Calculated properties

(110) SnAuCa<sub>4</sub>N<sub>2</sub> surface (Amm2), 5.7 Å film by r²SCAN+D3(BJ) -> ionization energy 2.72 eV
KBiSSe (R3m), (11-20) surface, 8.3 Å film by r²SCAN -> ionization energy 4.60 eV
ordered Hf<sub>0.8</sub>Zr<sub>0.2</sub>S<sub>1.6</sub>Te<sub>0.4</sub>, two-dimensional crystal by LDA -> ionization energy 5.35 eV
YS<sub>2</sub> (yttrium disulfide) (P2<sub>1</sub>/c), (001)-oriented surface, 3.9 Å film by PBEsol -> ionization energy 6.26 eV
PdN<sub>2</sub>O<sub>6</sub> (P2<sub>1</sub>/c), two-dimensional crystal, 1 layer by v2-sregTM -> ionization energy 7.09 eV
(100) CdRb<sub>2</sub>F<sub>2</sub>Cl<sub>2</sub> surface (I4/mmm), 11.4 Å film by r²SCAN+D3(BJ)-ATM -> ionization energy 6.29 eV
(010) InBi<sub>3</sub>Se<sub>6</sub> surface (P2<sub>1</sub>/m), 4.1 Å film by N12 -> ionization energy 5.32 eV
(11-20) VCrTlI<sub>6</sub> surface (P312), 3.5 Å film by LDA+U+SOC (remark: doubtful: a label or description may not fit the structure that was computed) -> ionization energy 6.03 eV